Relaxed structures from a DFT study of Hf on Si's site next to Hf on Si's site in Si3N4 (P63/m)

They can include metastable forms and reference structures, such as a clean host or a free molecule. Learned potentials proposed many of the starting structures, and made any amorphous part.

A periodic cell (Hf2N96Si70, charge -2), relaxed in DD-r2SCAN (24.8% exact exchange):
168
Lattice="0 -13.1054 0 11.3496 -6.5527 0 -3.7832 6.5527 11.5686" pbc="T T T"
N 4.878 -8.703 0.384
N 8.57 -15.11 0.725
Si 5.354 -14.618 0.728
Si 10.031 -14.225 0.722
N 5.206 -12.916 0.705
N 8.94 -11.276 0.73
N 1.348 -11.164 0.722
Si 7.392 -10.506 0.719
N 7.792 -8.888 0.694
N -0.005 -8.763 0.708
Si 1.58 -8.081 0.709
Si 9.256 -8.084 0.714
N 1.399 -6.355 0.705
N 8.878 -6.378 0.704
N 5.186 -4.635 0.748
Si 3.596 -3.932 0.733
N 1.043 -2.227 0.696
N 3.788 -2.214 0.73
Si 2.405 -1.184 0.712
Si -0.244 -10.475 0.751
Hf 6.384 -7.497 0.869
N 2.306 -13.37 2.148
N 7.626 -4.122 2.138
N 10.273 -17.527 2.164
Si 7.81 -15.58 2.179
N 6.183 -15.012 2.182
N 10.03 -13.317 2.193
Si 5.156 -12.013 2.176
Si 2.182 -11.644 2.16
Si 9.783 -11.619 2.181
N 3.764 -11.105 2.169
N 6.511 -10.909 2.172
Hf 4.257 -9.111 2.225
N 10.072 -8.475 2.17
N 2.344 -8.431 2.181
Si 8.717 -5.451 2.222
Si 1.38 -5.437 2.172
N 0.012 -4.388 2.162
N 2.779 -4.417 2.177
Si 0.245 -2.69 2.154
Si 6.094 -4.834 2.251
N 6.835 -6.32 2.518
N 8.57 -15.152 3.649
Si 5.353 -14.621 3.639
Si 10.018 -14.24 3.644
N 5.207 -12.917 3.645
N 1.346 -11.169 3.602
N 8.925 -11.161 3.607
Si -0.244 -10.478 3.59
Si 7.353 -10.397 3.62
N -0.008 -8.764 3.648
N 7.634 -8.712 3.604
Si 1.569 -8.076 3.639
Si 9.197 -8.044 3.613
Si 6.192 -7.668 3.553
N 1.389 -6.353 3.641
Si 3.562 -3.883 3.628
N 1.037 -2.223 3.605
N 3.769 -2.179 3.612
Si 2.388 -1.166 3.594
N 9.133 -6.336 3.669
N 5.153 -4.508 3.65
N 4.992 -8.781 4.06
Si 2.179 -11.603 5.048
N 7.589 -4.353 5.039
Si 0.207 -2.681 5.034
N 2.357 -0.214 5.02
Si 5.16 -11.954 5.073
N 3.762 -10.953 5.134
N 6.573 -10.968 5.067
N 2.398 -8.529 5.106
N -1.37 -6.741 5.086
N 6.167 -6.725 5.105
Si 1.367 -5.407 5.073
Si 8.968 -5.398 5.071
Si -1.595 -5.034 5.062
Si 6.003 -5.042 5.071
N -0.008 -4.378 5.054
N 2.767 -4.395 5.072
Si 7.779 -2.645 5.059
N -1.357 -1.98 5.062
N 6.191 -1.969 5.075
N -1.022 2.207 5.077
Si 3.979 -9.244 5.243
N 8.573 -15.251 6.507
N 5.185 -12.903 6.519
N 1.353 -11.135 6.491
N 8.926 -11.138 6.509
Si -0.213 -10.424 6.507
Si 7.344 -10.437 6.507
N -0.008 -8.72 6.545
N 7.541 -8.732 6.493
Si 1.577 -8.059 6.537
Si 9.125 -8.067 6.48
Si -1.377 -7.689 6.52
Si 6.154 -7.695 6.501
N 1.404 -6.344 6.521
N 8.984 -6.346 6.512
N 5.163 -4.567 6.52
Si 3.58 -3.892 6.512
N 1.018 -2.182 6.452
N 3.776 -2.182 6.493
Si 5.361 -1.512 6.514
Si 2.398 -1.152 6.458
N 4.769 -8.713 6.665
N -0.009 -4.371 7.919
N 7.568 -4.365 7.943
Si 0.189 -2.662 7.874
Si 7.772 -2.66 7.943
N -1.396 -1.979 7.916
N 2.362 -0.193 7.864
Si -2.408 1.15 7.947
Si 2.186 1.519 7.934
Si 5.148 -11.953 7.96
N 3.771 -10.92 8
N 6.545 -10.943 7.955
N 2.392 -8.512 7.99
N -1.417 -6.745 7.961
N 6.172 -6.748 7.965
Si 1.373 -5.397 7.959
Si -1.593 -5.031 7.952
Si 5.984 -5.04 7.957
N 2.777 -4.391 7.958
N 6.196 -1.957 7.956
N -1.025 2.182 7.951
Si 3.968 -9.21 8.055
N 0.996 -2.161 9.266
Si 2.379 -1.122 9.324
Si 7.345 -10.455 9.405
N 7.554 -8.75 9.375
N -0.024 -8.713 9.421
Si 1.562 -8.062 9.42
Si -1.388 -7.687 9.399
Si 6.204 -7.697 9.396
N 1.393 -6.348 9.398
N -2.43 -4.604 9.399
N 5.161 -4.581 9.41
Si 3.576 -3.879 9.406
N 3.774 -2.169 9.382
Si -2.215 -1.522 9.369
Si 5.362 -1.499 9.4
N -2.374 0.2 9.384
N 5.193 0.215 9.399
N 1.365 2.071 9.352
Si -0.226 2.69 9.391
N -2.751 4.371 9.376
N 4.789 -8.679 9.46
N 2.401 -0.044 10.587
Si 0.193 -2.671 10.706
Si 5.134 -11.948 10.849
N 6.245 -6.755 10.83
Si 1.369 -5.399 10.841
Si 6.001 -5.06 10.842
Si -1.597 -5.046 10.849
N -0.016 -4.39 10.779
N 2.789 -4.426 10.838
N 7.578 -4.376 10.826
Si 7.804 -2.68 10.818
N -1.4 -1.984 10.801
N 6.269 -1.922 10.812
Si -2.399 1.136 10.835
Si 2.213 1.593 10.778
N -0.993 2.145 10.844
N 6.542 -10.952 10.85
N 3.802 -10.857 10.871
Si 4 -9.159 10.894
N 2.396 -8.523 10.86
N -1.421 -6.768 10.853

A periodic cell (Hf2N96Si70), relaxed in r2SCAN:
168
Lattice="0 -13.173 0 11.4081 -6.5865 0 -3.8027 6.5865 11.6245" pbc="T T T"
N 4.984 -8.709 0.428
Si 6.313 -7.666 0.529
Si 5.388 -14.719 0.728
N 5.261 -12.997 0.714
N 1.363 -11.226 0.724
Si -0.216 -10.518 0.724
Si 7.391 -10.463 0.733
N -0.015 -8.806 0.708
N 7.658 -8.75 0.709
Si 1.564 -8.102 0.701
Si 9.248 -8.084 0.716
N 1.397 -6.38 0.705
N 9.019 -6.366 0.717
N 5.174 -4.516 0.653
Si 3.569 -3.897 0.7
N 1.044 -2.236 0.688
N 3.788 -2.188 0.726
Si 2.401 -1.175 0.704
N 8.616 -15.327 0.758
Si 10.033 -14.34 0.754
N 8.966 -11.204 0.766
N 6.178 -6.664 1.889
N 10.133 -8.5 2.15
Si 6.003 -4.984 2.094
N 10.384 -17.609 2.187
Si 7.817 -15.82 2.202
N 6.216 -15.165 2.19
N 2.297 -13.46 2.168
N 10.046 -13.401 2.195
Si 5.197 -12.105 2.184
Si 2.16 -11.747 2.174
Si 9.833 -11.69 2.188
N 3.762 -11.218 2.187
N 6.515 -10.936 2.185
Hf 4.165 -9.276 2.16
N 2.328 -8.502 2.176
Si 1.388 -5.457 2.177
Si 8.96 -5.423 2.166
N 0.007 -4.413 2.173
N 2.801 -4.442 2.169
N 7.609 -4.356 2.183
Si 0.256 -2.709 2.152
N 8.617 -15.305 3.644
Si 5.395 -14.72 3.65
N 8.98 -11.339 3.637
N 1.365 -11.22 3.619
Si 7.435 -10.574 3.64
Si -0.212 -10.512 3.632
N 7.835 -8.942 3.61
Si 9.314 -8.141 3.616
N 1.409 -6.382 3.65
N 8.875 -6.419 3.628
N 5.2 -4.665 3.638
Si 3.602 -3.951 3.634
N 1.048 -2.248 3.62
N 3.811 -2.23 3.631
Si 2.419 -1.202 3.616
Si 10.042 -14.329 3.655
N 5.262 -13.001 3.657
N -0.01 -8.802 3.665
Si 1.573 -8.106 3.659
Hf 6.457 -7.519 3.683
N 4.907 -8.717 3.903
N 2.392 -0.21 5.035
Si 5.194 -12.022 5.096
Si 2.217 -11.656 5.063
N 3.81 -10.98 5.118
N 6.602 -11.015 5.092
N 2.418 -8.566 5.12
N -1.376 -6.811 5.114
Si 1.387 -5.441 5.101
Si 8.958 -5.421 5.094
Si -1.585 -5.101 5.099
N -0.002 -4.409 5.09
N 2.796 -4.427 5.1
N 7.626 -4.328 5.086
Si 0.236 -2.706 5.069
Si 7.83 -2.628 5.097
N 6.223 -1.987 5.104
N -1.306 -1.929 5.092
N -1.025 2.148 5.071
Si 4.015 -9.254 5.214
Si 6.021 -4.939 5.184
N 6.264 -6.588 5.421
N 5.217 -12.965 6.547
N 1.373 -11.199 6.506
N 8.98 -11.194 6.535
Si -0.214 -10.51 6.525
Si 7.395 -10.484 6.537
N 7.594 -8.757 6.528
Si 9.198 -8.091 6.521
N 9.024 -6.37 6.537
N 1.041 -2.194 6.499
N 3.788 -2.168 6.527
Si 2.413 -1.138 6.49
N 8.626 -15.324 6.551
N -0.002 -8.796 6.56
Si 1.586 -8.111 6.567
Si -1.367 -7.745 6.562
N 1.407 -6.386 6.558
N 5.171 -4.493 6.616
Si 3.567 -3.876 6.562
Si 5.387 -1.516 6.55
N 4.819 -8.739 6.657
Si 6.214 -7.702 6.677
Si 0.201 -2.672 7.926
N 2.389 -0.179 7.915
Si 5.187 -12.007 7.992
N 3.802 -10.968 8.014
N 6.59 -10.985 7.991
N 2.416 -8.557 8.024
N -1.406 -6.781 8.001
Si 1.375 -5.427 8.003
Si -1.596 -5.059 7.991
Si 6.005 -5.04 8.039
N -0.006 -4.387 7.979
N 2.771 -4.401 8.008
N 7.603 -4.381 7.991
Si 7.812 -2.665 7.989
N -1.387 -1.972 7.965
N 6.232 -1.957 7.996
Si -2.427 1.161 7.987
Si 2.209 1.539 7.959
N -1.026 2.179 7.978
Si 4.004 -9.251 8.07
N 6.182 -6.762 8.115
N 1.016 -2.149 9.331
Si 2.421 -1.132 9.347
Si 7.394 -10.492 9.446
N 7.599 -8.775 9.449
Si -1.388 -7.731 9.447
N -2.427 -4.606 9.445
N 3.798 -2.179 9.423
Si -2.215 -1.517 9.425
Si 5.395 -1.506 9.442
N -2.396 0.206 9.432
N 5.221 0.217 9.439
N 1.367 2.007 9.398
Si -0.223 2.688 9.426
N -2.78 4.41 9.434
N -0.012 -8.77 9.456
N 4.821 -8.753 9.506
Si 1.58 -8.1 9.464
Si 6.219 -7.733 9.518
N 1.407 -6.374 9.457
N 5.17 -4.589 9.487
Si 3.586 -3.895 9.455
N 2.463 -0.128 10.735
Si 0.23 -2.654 10.775
Si 2.216 1.574 10.838
Si 5.179 -12.006 10.887
N 3.811 -10.953 10.91
N 6.585 -10.999 10.893
Si 4.01 -9.245 10.937
N 2.421 -8.566 10.905
N -1.417 -6.784 10.898
Si 1.393 -5.426 10.907
Si -1.587 -5.058 10.896
Si 5.997 -5.064 10.93
N 0.009 -4.376 10.89
N 2.792 -4.402 10.908
N 7.589 -4.399 10.888
Si 7.817 -2.691 10.873
N -1.375 -1.973 10.873
N 6.251 -1.953 10.884
Si -2.433 1.155 10.883
N -1.033 2.178 10.875
N 6.194 -6.784 10.954

A periodic cell (Hf2N96Si70, charge -1, net moment 1 μB), relaxed in r2SCAN:
168
Lattice="0 -13.173 0 11.4081 -6.5865 0 -3.8027 6.5865 11.6245" pbc="T T T"
N 4.849 -8.702 0.363
Si 5.392 -14.718 0.729
Si 10.062 -14.326 0.746
N 5.262 -13.003 0.707
N 8.982 -11.352 0.746
N 1.37 -11.223 0.71
Si 7.438 -10.575 0.727
Si -0.204 -10.509 0.716
N 7.854 -8.954 0.717
N 0.005 -8.801 0.711
Si 1.604 -8.117 0.71
Si 9.312 -8.134 0.719
N 1.419 -6.386 0.706
N 8.897 -6.41 0.731
N 5.208 -4.635 0.738
Si 3.607 -3.946 0.729
N 1.049 -2.248 0.695
N 3.807 -2.223 0.727
Si 2.415 -1.196 0.705
N 8.624 -15.283 0.751
Hf 6.411 -7.585 0.791
N 2.294 -13.448 2.148
N 10.394 -17.598 2.163
Si 7.836 -15.785 2.198
N 6.222 -15.152 2.191
N 10.062 -13.4 2.21
Si 5.199 -12.108 2.183
Si 2.185 -11.724 2.158
Si 9.836 -11.691 2.195
N 3.784 -11.217 2.166
N 6.523 -10.946 2.183
Hf 4.29 -9.262 2.181
N 2.382 -8.497 2.179
N 10.135 -8.501 2.184
Si 1.397 -5.461 2.18
Si 8.965 -5.41 2.186
N 0.011 -4.416 2.172
N 2.804 -4.437 2.192
N 7.639 -4.311 2.188
Si 0.254 -2.71 2.163
Si 6.031 -4.927 2.279
N 6.246 -6.564 2.521
N 1.372 -11.22 3.608
N 8.966 -11.211 3.618
Si -0.204 -10.51 3.623
Si 7.391 -10.454 3.634
N 7.66 -8.745 3.639
Si 1.601 -8.11 3.64
Si 9.241 -8.078 3.615
N 9.043 -6.357 3.631
N 1.047 -2.237 3.62
N 3.786 -2.177 3.627
Si 2.398 -1.166 3.606
N 8.626 -15.301 3.652
Si 5.39 -14.717 3.654
Si 10.058 -14.333 3.659
N 5.266 -12.998 3.659
N 0.007 -8.8 3.661
N 1.405 -6.382 3.652
N 5.186 -4.469 3.72
Si 3.572 -3.887 3.66
Si 6.278 -7.675 3.782
N 4.968 -8.695 3.995
Si 0.205 -2.694 5.049
N 2.383 -0.196 5.033
Si 5.196 -12.012 5.087
Si 2.216 -11.642 5.061
N 3.81 -10.97 5.111
N 6.599 -10.995 5.085
N 2.419 -8.563 5.121
N -1.4 -6.786 5.099
Si 1.371 -5.433 5.095
Si 8.987 -5.416 5.084
Si -1.61 -5.067 5.081
Si 6.027 -5.02 5.143
N -0.018 -4.401 5.073
N 2.772 -4.41 5.107
N 7.623 -4.357 5.089
Si 7.821 -2.649 5.093
N -1.361 -1.96 5.068
N 6.231 -1.971 5.106
N -1.019 2.187 5.078
Si 4.018 -9.244 5.232
N 6.269 -6.715 5.236
N 8.623 -15.329 6.542
N 5.211 -12.961 6.541
N 1.374 -11.181 6.506
N 8.968 -11.197 6.533
Si -0.211 -10.488 6.526
Si 7.385 -10.487 6.54
N 7.59 -8.772 6.539
Si 9.182 -8.099 6.507
Si -1.381 -7.731 6.549
N 9.028 -6.373 6.528
N 1.02 -2.184 6.47
N 3.793 -2.184 6.523
Si 5.387 -1.512 6.545
Si 2.409 -1.147 6.473
N -0.008 -8.772 6.558
Si 1.585 -8.101 6.558
Si 6.213 -7.72 6.614
N 1.404 -6.377 6.55
N 5.175 -4.58 6.589
Si 3.585 -3.901 6.557
N 4.813 -8.742 6.677
Si 0.192 -2.673 7.898
N -1.4 -1.984 7.947
N 2.374 -0.186 7.886
Si 5.174 -12.011 7.991
N 3.794 -10.972 8.02
N 6.578 -10.999 7.989
N 2.412 -8.552 8.017
N -1.419 -6.78 7.993
Si 1.377 -5.425 7.997
Si -1.6 -5.059 7.981
Si 6.012 -5.054 8.026
N -0.01 -4.39 7.952
N 2.781 -4.407 8.007
N 7.605 -4.385 7.987
Si 7.813 -2.671 7.982
N 6.229 -1.961 7.993
Si -2.422 1.158 7.978
Si 2.199 1.534 7.962
N -1.026 2.185 7.977
Si 3.993 -9.254 8.075
N 6.205 -6.773 8.058
N 1.004 -2.168 9.297
Si 2.394 -1.124 9.344
Si 7.384 -10.516 9.444
N 7.587 -8.802 9.424
Si -1.391 -7.731 9.438
N 1.405 -6.383 9.443
N -2.44 -4.63 9.437
N 3.792 -2.177 9.434
Si -2.236 -1.529 9.404
Si 5.392 -1.507 9.443
N -2.393 0.2 9.421
N 5.218 0.216 9.44
N 1.371 2.077 9.389
Si -0.227 2.702 9.426
N -2.762 4.39 9.421
N -0.019 -8.76 9.455
N 4.814 -8.737 9.5
Si 1.576 -8.105 9.457
Si 6.229 -7.747 9.475
N 5.181 -4.6 9.479
Si 3.59 -3.897 9.46
N 2.435 -0.04 10.615
Si 0.173 -2.681 10.725
N -0.007 -4.412 10.831
N -1.421 -2 10.838
Si 2.218 1.605 10.827
Si 5.151 -12.012 10.89
N 6.579 -11.024 10.902
N 3.818 -10.923 10.921
Si 4.019 -9.222 10.94
N 2.416 -8.574 10.904
N -1.424 -6.806 10.898
N 6.246 -6.808 10.914
Si 1.384 -5.436 10.894
Si -1.594 -5.079 10.886
Si 6.026 -5.1 10.909
N 2.799 -4.441 10.901
N 7.609 -4.408 10.881
Si 7.844 -2.703 10.866
N 6.308 -1.921 10.866
Si -2.411 1.14 10.882
N -1.004 2.159 10.887

A periodic cell (Hf2N96Si70, charge -2), relaxed in r2SCAN:
168
Lattice="0 -13.173 0 11.4081 -6.5865 0 -3.8027 6.5865 11.6245" pbc="T T T"
N 4.903 -8.747 0.391
N 8.614 -15.188 0.728
Si 5.382 -14.692 0.731
Si 10.082 -14.299 0.725
N 5.233 -12.981 0.708
N 8.987 -11.334 0.733
N 1.356 -11.22 0.726
Si 7.431 -10.562 0.722
N 7.83 -8.934 0.695
N -0.004 -8.807 0.712
Si 1.589 -8.121 0.713
Si 9.303 -8.125 0.717
N 1.408 -6.387 0.708
N 8.93 -6.411 0.706
N 5.21 -4.656 0.75
Si 3.613 -3.95 0.736
N 1.048 -2.236 0.7
N 3.807 -2.224 0.733
Si 2.417 -1.188 0.716
Si -0.245 -10.528 0.755
Hf 6.418 -7.542 0.874
N 7.664 -4.143 2.149
N 10.325 -17.618 2.175
Si 7.85 -15.66 2.19
N 6.216 -15.088 2.192
N 2.318 -13.436 2.159
N 10.081 -13.385 2.203
Si 5.183 -12.072 2.186
Si 2.195 -11.702 2.171
Si 9.834 -11.678 2.191
N 3.785 -11.157 2.179
N 6.547 -10.968 2.182
Hf 4.273 -9.156 2.237
N 2.358 -8.472 2.192
N 10.123 -8.519 2.181
Si 1.387 -5.463 2.183
Si 8.76 -5.48 2.232
N 0.012 -4.41 2.173
N 2.793 -4.439 2.188
Si 0.245 -2.704 2.165
Si 6.124 -4.862 2.259
N 6.874 -6.354 2.524
N 1.353 -11.226 3.619
N 8.971 -11.22 3.625
Si -0.245 -10.532 3.607
Si 7.392 -10.452 3.637
N 7.671 -8.758 3.62
Si 9.243 -8.087 3.631
Si 6.218 -7.711 3.563
Si 3.581 -3.903 3.645
N 1.042 -2.233 3.623
N 3.789 -2.19 3.629
Si 2.4 -1.171 3.611
N 8.614 -15.229 3.666
Si 5.381 -14.695 3.656
Si 10.07 -14.313 3.662
N 5.234 -12.983 3.662
N -0.007 -8.809 3.665
Si 1.577 -8.116 3.658
N 1.397 -6.385 3.659
N 9.181 -6.37 3.687
N 5.178 -4.535 3.667
N 5.016 -8.833 4.077
N 2.367 -0.215 5.045
Si 5.186 -12.016 5.098
Si 2.189 -11.664 5.073
N 6.607 -11.026 5.091
N 2.411 -8.572 5.131
N -1.376 -6.775 5.111
N 6.196 -6.762 5.126
Si 1.375 -5.434 5.098
Si 9.014 -5.426 5.096
Si -1.603 -5.06 5.087
Si 6.033 -5.071 5.094
N -0.008 -4.4 5.079
N 2.782 -4.419 5.096
N 7.628 -4.376 5.063
Si 0.208 -2.694 5.059
Si 7.819 -2.659 5.083
N -1.364 -1.99 5.087
N 6.224 -1.979 5.099
N -1.028 2.217 5.101
N 3.78 -11.012 5.16
Si 3.998 -9.294 5.267
N 8.618 -15.329 6.539
N 1.359 -11.193 6.523
N 8.971 -11.196 6.541
Si -0.215 -10.478 6.538
Si 7.382 -10.491 6.538
N 7.58 -8.777 6.524
Si 9.172 -8.109 6.512
Si 6.185 -7.735 6.531
N 9.031 -6.379 6.544
Si 3.599 -3.913 6.544
N 1.023 -2.193 6.485
N 3.796 -2.194 6.525
Si 5.389 -1.52 6.546
Si 2.41 -1.158 6.49
N 5.213 -12.97 6.551
N -0.008 -8.765 6.576
Si 1.585 -8.1 6.569
Si -1.384 -7.729 6.552
N 1.412 -6.377 6.553
N 5.189 -4.592 6.551
N 4.794 -8.758 6.696
Si 0.19 -2.675 7.913
N 2.374 -0.194 7.904
Si 5.175 -12.014 7.998
N 3.791 -10.976 8.038
N 6.579 -10.999 7.994
N 2.406 -8.555 8.029
N -1.425 -6.779 7.999
N 6.203 -6.783 8.002
Si 1.38 -5.424 7.998
Si -1.601 -5.057 7.991
Si 6.015 -5.066 7.995
N -0.008 -4.393 7.959
N 2.791 -4.414 7.997
N 7.607 -4.388 7.982
Si 7.812 -2.673 7.982
N -1.402 -1.988 7.955
N 6.229 -1.967 7.995
Si -2.42 1.156 7.986
Si 2.197 1.527 7.973
N -1.03 2.192 7.99
Si 3.989 -9.257 8.093
N 1.002 -2.172 9.314
N 7.594 -8.795 9.42
Si -1.395 -7.727 9.445
Si 6.236 -7.737 9.441
N 1.401 -6.381 9.444
N -2.443 -4.627 9.445
N 3.793 -2.18 9.429
Si -2.226 -1.529 9.415
Si 5.39 -1.507 9.445
Si 2.391 -1.128 9.372
N -2.385 0.201 9.429
N 5.22 0.215 9.445
N 1.372 2.079 9.398
Si -0.226 2.703 9.436
N -2.765 4.394 9.422
Si 7.383 -10.508 9.451
N -0.023 -8.758 9.466
N 4.815 -8.723 9.505
Si 1.571 -8.103 9.465
N 5.187 -4.605 9.455
Si 3.595 -3.899 9.452
N 2.41 -0.049 10.644
N -0.016 -4.412 10.833
Si 0.194 -2.684 10.761
Si 2.224 1.598 10.833
Si 5.162 -12.01 10.901
N 6.576 -11.008 10.903
N 3.822 -10.915 10.923
Si 4.021 -9.208 10.947
N 2.409 -8.566 10.912
N -1.429 -6.802 10.905
N 6.277 -6.789 10.882
Si 1.376 -5.427 10.893
Si -1.605 -5.071 10.902
Si 6.033 -5.086 10.894
N 2.803 -4.448 10.891
N 7.618 -4.398 10.879
Si 7.844 -2.693 10.87
N -1.406 -1.993 10.854
N 6.301 -1.933 10.864
Si -2.411 1.143 10.888
N -0.999 2.157 10.896
